Simulation summary

compound	symmetry	case	theory	remark	result	lab value
TiV2Ta3Ge3	Amm2	-	rSCAN	-	net magnetic moment 0.36 μB per atom	-
Pd14CuBi	Amm2	neutral antisite Bi on the Pd sublattice (site 7 of 7), supercell size: 32 atoms	rev-vdW-DF2	-	density of states within about 0.4 eV of the Fermi level 1.191 states/eV per atom	-
Y2FePt3Ge4	P-4m2	neutral antisite Y on the Pt sublattice (4-fold site), supercell size: 30 atoms	PBEsol+DMFT	-	largest lasting moment of a d shell in the paramagnet 1.241 μB; largest instantaneous moment of a d shell 2.082 μB	-
Cs2CeBr6	P-3m1	-	SevenNet-l3i5 (machine-learned potential)	-	volume 41.5 Å³ per atom	-
Mn2AlSi	I4/mmm	(100) surface, 7.5 Å film	HSE	-	calculated band gap 0.00 eV	-
GeSi2	P63/mmc	neutral vacancy on the Si sublattice (next to 4 Si), supercell size: 36 atoms	HSE	doubtful: the moment doesn't fit the electron count, so bands are partly filled on this k-mesh	net spin moment of the cell 1 μB; largest spin moment on one atom 0.114 μB	-
ZrMnRh2 (1 1 0)	Fm-3m	8.9 Å thick film	r²SCAN	-	calculated band gap 0.00 eV	-
Mo2BC (1 0 0)	Cmcm	7.7 Å thick film	GGA-PBEsol	-	calculated band gap 0.00 eV	bulk Mo2BC (Cmcm): band gap = 0 eV (a metal, no gap)
WTi5C4Si2	P3m1	neutral vacancy on the Si sublattice (next to 3 Ti and 3 W), supercell size: 48 atoms	HSE	-	density of states within about 0.4 eV of the Fermi level 0.283 states/eV per atom	-
Ca2WO5	C2	(001) surface, 21.5 Å film	HSEsol	-	calculated band gap 5.01 eV	-
Y2IrPd3Ga4	P-4m2	Al substituting for Ga (site 2 of 3), 1 out of 12	HSE	-	substitution energy -0.24 eV	-
CuGaSi2O6	R3	-	MS1	-	calculated widest gap near the Fermi level 1.109 eV; calculated gap between filled and empty levels 0.556 eV	-
Co2Pt	Pnma	-	PBEsol+SOC	-	net magnetic moment 1.29 μB per atom	-
Nb2CoAl3	P63/mmc	(10-10) surface, 13.3 Å film	HSE	doubtful: it includes the strain energy of another functional's geometry	surface energy 2.08 J/m²	-
W3ReS7Se	P3m1	Te substituting for S (site 7 of 7), 1 out of 21	r²SCAN+D3(BJ)	-	lattice constant a 3.182 Å; lattice constant c 25.31 Å; mean distance from the doped site to its 3 nearest neighbours 2.706 Å; change in volume per atom 2.014 %	-
CaCuAs (10-10)	P-62m	11.7 Å thick film	r²SCAN+D4	doubtful: it includes the strain energy of another functional's geometry	surface energy 1.11 J/m²	-
Co4Pd3	P3m1	Ir substituting for Co (site 2 of 8), 4.17% Ir	r²SCAN	-	lattice constant a 2.653 Å; lattice constant c 29.62 Å; mean distance from the doped site to its 12 nearest neighbours 2.633 Å; change in volume per atom 0.694 %	-
Hf6Zr2C3N5	Cm	neutral vacancy on the N sublattice (site 1 of 5), 48-atom supercell, referenced to the pure elements	GGA-PBEsol	-	formation energy 3.43 eV	-
Y5Co2Pt	Fmmm	Ni substituting for Co, 1 out of 8	optPBE-vdW	doubtful: it includes the strain energy of another functional's geometry	substitution energy -0.31 eV	-
RbTlCdSe2	C2/m	Cl substituting for Se (3-fold site), 1 out of 12	LDA	doubtful: it includes the strain energy of another functional's geometry	substitution energy -0.42 eV	-
thortveitite-type In2Ge2O7	-	Pb substituting for Ge, 1 out of 6	HSE	-	calculated widest gap near the Fermi level 3.330 eV; calculated gap between filled and empty levels 3.330 eV	undoped In2Ge2O7 (C2/m): band gap = 4.43 eV
W5Al	C2/m	-	HISS	-	density of states within about 0.4 eV of the Fermi level 0.369 states/eV per atom	-
KNi2Se2	I4/mmm	-	PBEsol+DMFT	-	largest lasting moment of a d shell in the paramagnet 0.283 μB; largest instantaneous moment of a d shell 1.058 μB; mass enhancement of the quasiparticles 1.788	-
Cs3H2Br	P-3m1	neutral Cs vacancy (next to 6 H), 24-atom cell	GGA-PBEsol	-	net spin moment of the cell 0.971 μB; largest spin moment on one atom 0.053 μB	-